First-principles data

C$_{14}$H$_{24}$N$_6$O$_{12}$S$_2$Zn (P$\bar{1}$); r2SCAN+rVV10; Zn–O nearest-neighbor distance: 2.09 Å
RhGa (P2$_1$3); r2SCAN meta-GGA; Rh–Ga nearest-neighbor distance: 2.51 Å
UPt$_2$Ge$_2$ (P4/nmm); r2SCAN meta-GGA; Pt–Ge nearest-neighbor distance: 2.43 Å; U–Ge nearest-neighbor distance: 3.28 Å
Au$_3$SbS$_3$ (P2$_1$/c); r2SCAN+rVV10; Au–S nearest-neighbor distance: 2.32 Å; Sb–S nearest-neighbor distance: 2.46 Å
Zn$_2$MnV$_3$O$_8$ (C2/m); r2SCAN+U; Mn–O nearest-neighbor distance: 1.95 Å; Zn–O nearest-neighbor distance: 1.96 Å; V–O nearest-neighbor distance: 1.97 Å
La$_2$MgAl (P4/mmm); r2SCAN meta-GGA; La–Al nearest-neighbor distance: 3.29 Å; La–Mg nearest-neighbor distance: 3.47 Å
BaCuSb (I4$_1$md); r2SCAN+rVV10; Cu–Sb nearest-neighbor distance: 2.65 Å; Ba–Cu nearest-neighbor distance: 3.48 Å
Ca$_5$MgCu (P4/mmm); r2SCAN meta-GGA; Ca–Cu nearest-neighbor distance: 3.09 Å; Ca–Mg nearest-neighbor distance: 3.58 Å
CrTa$_2$O$_5$N (Cm); r2SCAN+U; Ta–N nearest-neighbor distance: 1.89 Å; Ta–O nearest-neighbor distance: 1.94 Å; Cr–N nearest-neighbor distance: 2.00 Å
Sc2C (P63/mmc); r2SCAN meta-GGA; Sc–C nearest-neighbor distance: 2.27 Å
Na$_2$AsH (I4mm); r2SCAN meta-GGA; As–H nearest-neighbor distance: 1.54 Å; Na–H nearest-neighbor distance: 2.57 Å
Ba3BiO (Pm-3m); r2SCAN+rVV10; Ba–O nearest-neighbor distance: 2.71 Å; Ba–Bi nearest-neighbor distance: 3.83 Å
Ag$_3$Au$_2$Zn$_9$ (C2/m); r2SCAN meta-GGA; nearest-neighbour Zn–Zn distance: 2.50 Å; Au–Zn nearest-neighbor distance: 2.65 Å; Ag–Zn nearest-neighbor distance: 2.68 Å; nearest-neighbour Ag–Ag distance: 2.70 Å
KCuHgCl5 (C2/c); r2SCAN+U+rVV10; Cu–Cl nearest-neighbor distance: 2.25 Å; Hg–Cl nearest-neighbor distance: 2.51 Å; K–Cl nearest-neighbor distance: 3.14 Å
Pd$_4$Cu$_2$Au$_5$ (C2/m); r2SCAN meta-GGA; nearest-neighbour Pd–Pd distance: 2.62 Å; Pd–Cu nearest-neighbor distance: 2.67 Å; Pd–Au nearest-neighbor distance: 2.70 Å
Bi$_3$CuS$_5$ (C2/m); r2SCAN meta-GGA; Cu–S nearest-neighbor distance: 2.23 Å; Bi–S nearest-neighbor distance: 2.57 Å
C$_{15}$H$_{13}$N$_3$OS$_2$ (P$\bar{1}$); r2SCAN+rVV10; H–N nearest-neighbor distance: 1.03 Å; C–H nearest-neighbor distance: 1.08 Å; C–O nearest-neighbor distance: 1.23 Å; C–N nearest-neighbor distance: 1.30 Å; nearest-neighbour C–C distance: 1.39 Å; C–S nearest-neighbor distance: 1.74 Å
Ca$_3$Cu$_3$Ag (C2/m); r2SCAN meta-GGA; nearest-neighbour Cu–Cu distance: 2.41 Å; Cu–Ag nearest-neighbor distance: 2.60 Å; Ca–Cu nearest-neighbor distance: 3.00 Å
LiLaCl$_4$ (I4$_1$/a); r2SCAN+rVV10; Li–Cl nearest-neighbor distance: 2.37 Å; La–Cl nearest-neighbor distance: 2.87 Å
C10H18N4O3 (Cmcm); r2SCAN+rVV10; H–O nearest-neighbor distance: 0.98 Å; C–H nearest-neighbor distance: 1.09 Å; C–N nearest-neighbor distance: 1.32 Å; nearest-neighbour C–C distance: 1.41 Å
Sc$_5$Ga$_2$Te (I4/mcm); r2SCAN meta-GGA; nearest-neighbour Ga–Ga distance: 2.71 Å; Sc–Ga nearest-neighbor distance: 2.83 Å; Sc–Te nearest-neighbor distance: 3.06 Å
C11H13BrO2Se (Cc); r2SCAN+rVV10; C–H nearest-neighbor distance: 1.08 Å; C–O nearest-neighbor distance: 1.36 Å; nearest-neighbour C–C distance: 1.39 Å; C–Se nearest-neighbor distance: 1.91 Å; C–Br nearest-neighbor distance: 2.00 Å
V3AuN (Imma); r2SCAN meta-GGA; V–N nearest-neighbor distance: 1.94 Å; V–Au nearest-neighbor distance: 2.75 Å
BaPd$_2$GeAs (I4/mmm); r2SCAN meta-GGA; Pd–Ge nearest-neighbor distance: 2.55 Å; Pd–As nearest-neighbor distance: 2.63 Å; Ba–As nearest-neighbor distance: 3.37 Å